Relaxed structures from a DFT study of the aqueous cleavage of the Si-O bond of Si(OH)3-OPO(OH)2 (a cluster model of phosphosilicate glass) by water (helped by NH3); 3 further explicit waters

They can include metastable forms and fragments. Learned potentials proposed many of the starting structures.

The reactants' complex (16 H, 1 N, 11 O, 1 P and 1 Si atoms, singlet), relaxed in B3LYP-D4 in a continuum of water:
30
pbc="F F F"
O -0.934 0.953 -2.208
P 0.052 1.15 -1.1
O 0.559 2.651 -1.166
O 1.226 0.196 -1.039
O -0.733 1.069 0.297
Si -0.619 0.353 1.782
O -0.673 -1.261 1.617
O -1.83 0.953 2.703
O 0.726 0.796 2.573
O -1.997 -2.398 -0.406
N 0.671 -2.477 -1.358
O 2.492 3.28 0.515
O -3.183 -0.439 -1.792
O 2.911 0.613 0.996
H 1.285 2.898 -0.51
H 1.593 0.683 2.108
H -1.218 -1.682 0.899
H -2.745 0.728 2.476
H 0.933 -1.461 -1.248
H -2.594 -3.142 -0.239
H -2.522 -1.713 -0.908
H 0.81 -2.773 -2.33
H -0.332 -2.588 -1.092
H 1.254 -3.056 -0.746
H 2.799 2.386 0.794
H 2.141 3.69 1.321
H -2.376 0.124 -1.943
H -3.777 0.103 -1.251
H 2.413 0.35 0.175
H 3.667 0.014 1.082

The products' complex (16 H, 1 N, 11 O, 1 P and 1 Si atoms, singlet), relaxed in B3LYP-D4 in a continuum of water:
30
pbc="F F F"
O -1.444 1.4 1.372
P -2.02 0.166 0.725
O -3.543 -0.061 1.164
O -2.032 0.147 -0.782
O -1.303 -1.138 1.292
Si 1.206 1.648 -1.074
O 1.936 0.286 -0.514
O 2.277 2.496 -1.973
O 0.675 2.553 0.178
O 1.617 -2.082 -1.873
N -1.181 -2.176 -2.039
O 1.243 -0.663 1.898
O 0.009 1.289 -2.125
O 0.271 1.261 3.491
H -3.688 -0.04 2.126
H 3.165 2.647 -1.617
H 1.734 -0.03 0.408
H -1.497 -2.193 -3.014
H -0.116 2.196 0.662
H 2.054 -2.026 -2.736
H 1.792 -1.214 -1.437
H -1.552 -1.318 -1.562
H -0.131 -2.168 -2.01
H -1.532 -3.014 -1.564
H 1.787 -1.344 2.323
H 1.064 0.037 2.583
H -0.796 0.884 -1.708
H -0.33 -1.026 1.502
H -0.42 1.381 2.792
H 0.755 2.1 3.513

An intermediate (16 H, 1 N, 11 O, 1 P and 1 Si atoms, singlet), relaxed in B3LYP-D4 in a continuum of water:
30
pbc="F F F"
O -1.082 1.76 -2.147
P -0.332 1.779 -0.858
O 0.804 2.896 -0.856
O -1.323 2.184 0.3
O 0.348 0.459 -0.477
Si 2.001 -0.221 -0.102
O 1.668 0.08 1.528
O 1.432 -1.626 -0.832
O 3.539 -0.976 0.197
O -2.475 -0.497 -2.716
N -1.355 -2.066 -0.623
O 2.645 1.062 -1.002
O -2.256 -1.102 1.914
O -0.591 1.031 2.517
H 1.689 2.445 -0.967
H -1.053 1.845 1.213
H 2.341 -0.257 2.136
H 2.068 -2.355 -0.802
H 4.202 -0.431 0.644
H -3.417 -0.301 -2.602
H -2.009 0.359 -2.533
H -1.605 -3.055 -0.706
H -1.677 -1.704 0.301
H -1.815 -1.524 -1.388
H 3.61 1.072 -1.075
H -0.321 -1.955 -0.702
H -1.716 -0.332 2.204
H -3.159 -0.757 1.838
H -0.468 1.498 3.358
H 0.304 0.688 2.235

An intermediate (16 H, 1 N, 11 O, 1 P and 1 Si atoms, singlet), relaxed in B3LYP-D4 in a continuum of water:
30
pbc="F F F"
O -1.54 0.482 -1.92
P -0.245 1.189 -2.277
O -0.585 2.556 -3.069
O 0.745 0.376 -3.067
O 0.406 1.781 -0.984
Si 0.254 1.499 0.751
O 0.74 3.043 1.129
O -1.339 1.056 0.74
O 1.388 0.282 0.823
O 0.225 -2.143 1.228
N -1.41 -2.144 -1.101
O 0.071 1.314 2.688
O 2.759 -0.349 -1.432
O -0.855 -1.004 3.472
H -0.93 2.401 -3.964
H 1.895 0.097 -0.012
H 0.967 3.571 0.35
H -1.663 0.854 -0.168
H -0.804 -2.2 -0.251
H 0.876 -2.854 1.329
H 0.747 -1.311 1.093
H -1.023 -2.744 -1.837
H -1.455 -1.146 -1.443
H -2.353 -2.472 -0.87
H -0.305 0.432 3.013
H 0.882 1.48 3.195
H 2.872 -1.31 -1.47
H 2.06 -0.139 -2.107
H -1.824 -1.032 3.447
H -0.555 -1.566 2.716
